{"compound": "BaSrTlInI6", "space_group": "#146", "method": "HSE06", "remark": "doubtful: it includes the strain energy of another functional's geometry", "mixing enthalpy with respect to R3 BaSrTl2I6 and R3 BaSrIn2I6 [meV atom⁻¹]": 0.146}